r²SCAN+rVV10 run on I7 Te1 Zr3 [P3m1, trigonal] finished: ΔE_hull = 9 meV atom⁻¹, cohesion energy = 3.88 eV per atom, density = 5.45 g/cm³, ΔE_f with SOC = -1.082 eV per atom